compound	method	interfacial energy [J m-2]
RhSi–Si(001) interface, with Te segregation	r²SCAN	1.36
Au2Ga–InGaAs2(001) interface	r²SCAN	0.27
Ir2Si–ZnTe(001) interface	r²SCAN	1.34
Au–AlGaN2(0001) interface	r²SCAN	1.27
HfRh3–3C-SiC(001) interface	r²SCAN	1.50
HfSi2–Si(001) interface, with P segregation	r²SCAN	0.97
Pt–Ga2AsSb(001) interface	r²SCAN	-0.98
Hf5Si3–Si(001) interface, with Sn segregation	r²SCAN	0.94
V3Pd–ZnO(000-1) interface	r²SCAN	-1.16
MoNi3–ZnO(10-10) interface	r²SCAN	1.63
V2AlC–AlGaN2(000-1) interface	r²SCAN	-0.07
MgB2–4H-SiC(0001) interface	r²SCAN	1.04
VRh on 4H-SiC(0001)	r²SCAN	0.51
Li on diamond(111)	r²SCAN	1.82
Be–ZnS(110) interface	r²SCAN	1.43
Pd2B–Ge(001) interface	r²SCAN	0.28
Ta2Si–Si(111) interface, with Mo segregation	r²SCAN	1.20
Sc on Ge(111)	r²SCAN	-3.54
Sm–GaN(10-10) interface	r²SCAN	-1.79
TiCu–Si(110) interface	r²SCAN	-0.17
Ru2Si–InGaAs2(110) interface	r²SCAN	1.04
LaZn4–Ge(111) interface	r²SCAN	0.32
Pt on F-terminated diamond(110)	r²SCAN	-2.84
TiSi on N-terminated diamond(111)	r²SCAN	3.73